Computed values

Compound & Space group & Theory & Theoretical band gap E_g [eV] \\
\hline
Ru2ScZr2Mg & I4mm & rMS-RPBEl & 0.00 \\